tetragonal K2TlPaF8 [I-4m2] by HSE => calculated smallest direct band-gap energy Eg,dir 4.54 eV, calculated band gap including spin-orbit coupling 4.30 eV, calculated minimum direct band gap with spin-orbit coupling 4.33 eV
triclinic C16H10O2S [P-1] by HSE => calculated smallest direct band-gap energy Eg,dir 2.35 eV, calculated band gap including spin-orbit coupling 2.34 eV
orthorhombic CaMg2ZnF8 [Cmmm] by HSE => calculated smallest direct band-gap energy Eg,dir 8.41 eV, calculated band gap including spin-orbit coupling 8.16 eV
orthorhombic TmLuS2Br2 [Pmm2] by r²SCAN+rVV10 (remark: 4f levels left out) => calculated smallest direct band-gap energy Eg,dir 3.16 eV
trigonal Ba2SeICl [P3m1] by HSE => calculated smallest direct band-gap energy Eg,dir 3.98 eV, calculated band gap including spin-orbit coupling 3.87 eV, calculated minimum direct band gap with spin-orbit coupling 3.92 eV
monoclinic Li2NpS3 [C2/m] by HSE => calculated smallest direct band-gap energy Eg,dir 2.54 eV
tavorite lithium nickel fluorosulfate by HSE => calculated smallest direct band-gap energy Eg,dir 5.87 eV
monoclinic potassium pentafluoroantimonate (K2SbF5) [P21/c] by HSE => calculated smallest direct band-gap energy Eg,dir 6.02 eV, calculated band gap including spin-orbit coupling 5.93 eV, calculated minimum direct band gap with spin-orbit coupling 5.99 eV
monoclinic Li5PaO5 [C2/m] by HSE => calculated smallest direct band-gap energy Eg,dir 5.13 eV, calculated band gap including spin-orbit coupling 4.70 eV, calculated minimum direct band gap with spin-orbit coupling 4.72 eV
monoclinic C7H12O4 [C2] by HSE => calculated smallest direct band-gap energy Eg,dir 5.91 eV, calculated band gap including spin-orbit coupling 5.87 eV
rhombohedral Na3Li3MgCl8 [R-3m] by HSE => calculated smallest direct band-gap energy Eg,dir 6.95 eV, calculated band gap including spin-orbit coupling 6.91 eV
monoclinic Ba3(SeO3)2Br2 [C2/c] by HSE => calculated smallest direct band-gap energy Eg,dir 5.58 eV, calculated band gap including spin-orbit coupling 5.56 eV
TlRhVCl6 [P312] by r²SCAN+U+rVV10 => calculated smallest direct band-gap energy Eg,dir 0.95 eV, calculated band gap including spin-orbit coupling 0.82 eV
Cu3Fe4(PO4)6 [P-1] by HSE => calculated smallest direct band-gap energy Eg,dir 3.54 eV
tetragonal K2Ca2BiP [P4mm] by HSE => calculated smallest direct band-gap energy Eg,dir 1.73 eV, calculated band gap including spin-orbit coupling 1.26 eV, calculated minimum direct band gap with spin-orbit coupling 1.26 eV
Li5Cr2V3O10 [P-1] by HSE => calculated smallest direct band-gap energy Eg,dir 2.80 eV